First-principles data

crystal & space group & system & functional & remark & result \\
\hline
Co4 Ni3 Pt1 & Pmm2, no. 25 & - & DFT-PBEsol & - & bulk modulus B$_0$ 239 GPa \\
Ga2 Ge1 N1 & P6$_3$/mmc, no. 194 & at a pressure of 6 GPa & BEEF-vdW & - & average volume per atom 13.9 A^3/atom \\
Ti8ZnC4 & I4/m & - & mBEEF & doubtful: the average over energy may be far from the value at the Fermi level itself, and can even change the other way & density of states within about 0.4 eV of the Fermi energy 0.655 states/eV per atom \\
HfFe2Pd9 & P4/mmm & +1% biaxial strain in the (110) plane & DFT-PBEsol & - & density of states within about 0.4 eV of the Fermi energy 0.846 states/eV per atom; spin polarization ratio near the Fermi energy -35.37 %; maximum site-projected spin moment 3.400 μ_B; E$_{strain}$ 3.038 meV/atom; average in-plane normal stress (+ tensile, − compressive) 3.349 GPa \\
Co5 Cr1 Ti6 & Cmmm, no. 65 & - & DFT-PBEsol & - & bulk modulus B$_0$ 183 GPa \\
TiNbSb & Pnma & - & DFT-PBEsol & - & lowest q = 0 optical phonon frequency ν$_{opt}$ (minus sign if imaginary) 45.01 1/cm \\
Ca1 Cl6 Sn1 & P312, no. 149 & - & DFT-PBEsol & - & elastic modulus C$_{33}$ 44.68 GPa; elastic modulus C$_{44}$ 16.75 GPa; Hill-averaged Poisson ratio 0.296; aggregate compressional wave velocity V$_P$ 3.668 km/s; S-wave velocity of the polycrystalline material 1.975 km/s; Debye temperature from elastic wave velocities 221.9 K \\
Cs2BiSbO4 & C2 & - & DFT-HSE06 & - & calculated E$_g$^dir 3.313 eV; direction-averaged hole mass m$_h$ (harmonic mean) 3.405 m0 \\
BaSrAgBi & F-43m & - & DFT-r2SCAN & - & average volume per atom 34.9 A^3/atom \\
pyrite IrO$_2$ & - & at a pressure of 5 GPa & optB86b-vdW & - & density of states within about 0.4 eV of the Fermi energy 0.620 states/eV per atom \\
Ge1 Pd7 & Fm$\bar{3}$m, no. 225 & +2.4% (001) biaxial strain & DFT-r2SCAN & - & density of states within about 0.2 eV of the Fermi energy 1.189 states/eV per atom; E$_{strain}$ 4.258 meV/atom; average in-plane normal stress (+ tensile, − compressive) 1.918 GPa \\
K2PbSnGeSe4 & Cm & - & DFT-PBEsol & - & calculated E$_g$^dir 0.834 eV \\
O4 Si1 Ti1 & Pmmm, no. 47 & -3% (001) biaxial strain & DFT-PBEsol & - & first-shell Ti bond distance (max.) 1.928 angstrom; strain perpendicular to the (001) plane 1.122 % \\
ordered ScAs$_{0.5}$Sb$_{0.5}$ & R$\bar{3}$m, no. 166 & - & SCAN & - & calculated bandgap 0.00 eV \\
C3 Si1 Ta1 V1 & P3m1, no. 156 & ε_[1$\bar{1}$00] = -1%, uniaxial & DFT-HSE06 & - & calculated bandgap 0.00 eV \\
In1 Pd1 Ti6 & Pm$\bar{3}$, no. 200 & at a pressure of 1.5 GPa & r2SCAN+SOC & - & density of states within about 0.2 eV of the Fermi energy 1.139 states/eV per atom \\